DFT results

r2SCAN meta-GGA gives orthorhombic Zn2PN3 (Cmc2_1) (T = 300 K) a frequency below which heat is carried (50%) of 70 cm-1 and a frequency below which heat is carried (90%) of 122 cm-1.